Simulation summary

Li2Hg2AlP3 (Imm2) | DFT-r2SCAN | computed bandgap: 0.8 eV
tetragonal AgO (P4/mbm) | DFT-r2SCAN | smallest principal plasma frequency ħω_p: 2.30 eV | flat-surface solar absorptance: 57 % | visible light transmission (VLT) at 200 nm film thickness: 3 %
hexagonal ZnMoN2 (P63mc) | DFT-r2SCAN | computed bandgap: 0.3 eV
LuSBr (Pmmn) | DFT-r2SCAN | E_form: -2.2 eV atom⁻¹